Calculated properties

[r2SCAN] orthorhombic TlPbZrTaO6 [Aem2], (001)-oriented surface: surface energy = 0.86 J/m²